Formula, Space group, Theory, Remark, net spin moment [μB/atom]
ScTaO₄, No. 109, r2SCAN meta-GGA, -, 0.00
Ta₃Rh₄In₂Sb₃, No. 215, r²SCAN+rVV10, -, 0.00
CaAl2Si2-type BaCd₂As₂, -, r²SCAN+rVV10, -, 0.00
Zr₅AlSi₂N, No. 63, r2SCAN meta-GGA, -, 0.00
Cs₁₆NaLi₇Ta₈O₃₂, No. 1, r²SCANh, -, 0.00
CaGa₂Te₂S₂, No. 166, HSE06+D3, -, 0.00
Ni₃Sc₁₂N₁₂H₂, No. 71, r2SCAN meta-GGA, -, 0.00
LiC₈, No. 191, r2SCAN meta-GGA, -, 0.00
Fe₅Co₆Al, No. 71, r2SCAN meta-GGA, -, 2.07
Mg₂CoGaGe₂, No. 115, r2SCAN meta-GGA, -, 0.00
Cd₂AuGaTe₄, No. 121, r²SCAN+rVV10, -, 0.00
DyLuNi₃P₃O, No. 129, r2SCAN meta-GGA, 4f moments left out, 0.00
ZnPCl, No. 194, r²SCANh, -, 0.00
Ca₂ZrN₂, No. 166, r²SCAN+rVV10, -, 0.00
NaBO₂, No. 176, r2SCAN meta-GGA, -, 0.00
Ge₂As₂Te₅, No. 156, rev-vdW-DF2, -, 0.00
MgN₂, No. 166, vdW-DF3-opt2, -, 0.00
NbSI₂, No. 1, r²SCAN+D4, -, 0.00
Mo5NiSi2, P-4m2, r2SCAN meta-GGA, -, 0.00
TlF, No. 129, r²SCAN+rVV10, -, 0.00
C11H10BN2F3, P1, r²SCAN+rVV10, -, 0.00
HgTaHS₂, No. 160, r²SCAN+rVV10, -, 0.00
KFePt₂O₆, No. 162, r²SCAN+U, the magnetic order is undecided, 0.50
DyInI₃Br, No. 7, r²SCAN+rVV10, 4f moments left out, 0.00